Task: estimate the PBEsol result for Y4SeS3 in Cmmm.
Answer: volume 21.1 Å³/atom

Q: What does MACE-MPA-0 (machine-learned potential) give for Ba4SbBiO in I4mm?
A: The volume is 38.4 Å³/atom.

Task: estimate the PBEsol result for InGa3AlP5 in Imm2.
Answer: volume 21.2 Å³/atom

Task: estimate the PBEsol result for La2Pd2Ge in P4/mbm.
Answer: volume 22.6 Å³/atom